Computed values

rev-vdW-DF2 predicts that the band of the O-H stretch of weakly hydrogen-bonded OH bonded to Si (one mode per cell) at the reacting site before the step O-H* + Si(nPr)Cl3 → O-Si(nPr)Cl2* + HCl on (101)-oriented alpha-cristobalite SiO2 with 4.9 Q3 Si-OH surface sites per nm² (1.6 nm² cell) has a mean length of the stretching bonds of 0.981 Å.